compound  symmetry  system  method  remark  result
ZrTa5Ir2  P-4m2  -  DFT-PBEsol  -  DOS near EF (about ±0.4 eV) 0.558 states/eV per atom; ΔH_mix relative to Zr3Ir (Pm-3n) and Ta3Ir (Pm-3n) 17.45 meV per atom
distrontium cuprate  Immm, orthorhombic  beryllium-for-copper substitution (Be_Cu), 1 in 5  DFT-PBEsol  doubtful: the average over energy may be far from the value at the Fermi level itself, and can even change the other way  DOS near EF (about ±0.4 eV) 0.131 states/eV per atom
Zr7C2N5  P-1, triclinic  phosphorus-for-nitrogen substitution (P_N) (site 1 of 3), 1 in 10  hybrid DFT (HSE06)  -  DOS near EF (about ±0.4 eV) 0.254 states/eV per atom
LaCuO3  R-3c  Mg substituting for La, 1 in 8  hybrid DFT (HSE06)  -  DOS near EF (about ±0.4 eV) 0.163 states/eV per atom
Ta2NbW3  C2/m, monoclinic  hafnium-for-tantalum substitution (Hf_Ta) (site 2 of 3), 1 in 12  hybrid DFT (HSE06)  -  DOS near EF (about ±0.4 eV) 0.664 states/eV per atom
PtPd9Sn2  P4/mmm, tetragonal  bismuth-for-tin substitution (Bi_Sn), 1 in 4  HSE03  -  DOS near EF (about ±0.4 eV) 0.613 states/eV per atom
Zr6NiGe2  P-62m, hexagonal  -  DFT (r2SCAN)  -  DOS near EF (about ±0.4 eV) 1.015 states/eV per atom
Sc4AsSe3  I4/mmm, tetragonal  -  LAK  -  DOS near EF (about ±0.4 eV) 0.492 states/eV per atom
Sc6Pb2S  P-3m1, trigonal  -  DFT (LDA)  -  DOS near EF (about ±0.4 eV) 1.203 states/eV per atom
V3Al  P4/mmm, tetragonal  -  DFT (LDA)  -  DOS near EF (about ±0.4 eV) 0.835 states/eV per atom
Ba2PdCuAl6  R-3m  Ca substituting for Ba, 1 in 8  hybrid DFT (HSE06)  -  DOS near EF (about ±0.4 eV) 0.233 states/eV per atom
ordered AgSn0.5Ge0.5Te2  Fmm2, orthorhombic  neutral tin vacancy (V_Sn), 32-atom cell  optB88-vdW  -  DOS near EF (about ±0.4 eV) 0.419 states/eV per atom
Pt2Cu4Al9  R3, rhombohedral  neutral aluminum vacancy (V_Al) (site 5 of 5), 30-atom cell  DFT (r2SCAN)  -  DOS near EF (about ±0.4 eV) 0.189 states/eV per atom
ordered Ba0.5Sr0.5NiZnGe2  C222, orthorhombic  -  DFT (r2SCAN)  -  DOS near EF (about ±0.4 eV) 0.475 states/eV per atom; Voigt–Reuss–Hill shear modulus 33.69 GPa; aggregate Young's modulus Y (VRH) 86.87 GPa; maximum zone-centre phonon frequency ω_max of the modelled cell 228.8 cm-1; ΔH_mix relative to SrNiZnGe2 (I-4m2) and BaNiZnGe2 (I-4m2) 8.685 meV per atom; νH 0.289
Mg6IrZn  I4/mmm  Pt substituting for Ir, 20% Pt  DFT (LDA)  -  DOS near EF (about ±0.4 eV) 0.310 states/eV per atom
In9SnBi2  P4/mmm, tetragonal  neutral tin on the bismuth site (Sn_Bi), 24-atom cell  AM05  doubtful: the cells may differ in a second way, such as a distortion that only some of them made, so their differences needn't come from the stated change  DOS near EF (about ±0.4 eV) 0.480 states/eV per atom
ordered AgTe0.5S0.5  Cmc2_1, orthorhombic  -  DFT-PBEsol  -  DOS near EF (about ±0.4 eV) 0.166 states/eV per atom
LaZnGa3  P-1, triclinic  -  DFT-PBEsol  -  DOS near EF (about ±0.4 eV) 0.320 states/eV per atom
NpNi2Si2  I4/mmm  Al substituting for Si, 1 in 16  DFT (r2SCAN)  -  DOS near EF (about ±0.4 eV) 0.934 states/eV per atom; spin polarization near the Fermi level -5.77 %; net spin magnetisation per cell 1.078 Bohr magnetons; maximum spin magnetic moment on a single atom 3.621 Bohr magnetons
Zr5C3N2  C2/m, monoclinic  -  mBEEF  -  DOS near EF (about ±0.4 eV) 0.224 states/eV per atom
Pd2PTe3  P-3m1, trigonal  -  r2SCAN-L  -  DOS near EF (about ±0.4 eV) 0.453 states/eV per atom
Cu4O3  I41/amd  P substituting for Cu (4-fold site), 1 in 16  DFT (r2SCAN)  -  DOS near EF (about ±0.4 eV) 0.277 states/eV per atom; spin polarization near the Fermi level -22.20 %; net spin magnetisation per cell 5.883 Bohr magnetons; maximum spin magnetic moment on a single atom 0.625 Bohr magnetons
FeCo4Ga3  R-3m  -  DFT (r2SCAN)  -  DOS near EF (about ±0.4 eV) 0.539 states/eV per atom; spin polarization near the Fermi level -10.95 %; maximum spin magnetic moment on a single atom 3.011 Bohr magnetons
Hf3Si2  P4/mbm  -  AM05  -  DOS near EF (about ±0.4 eV) 0.665 states/eV per atom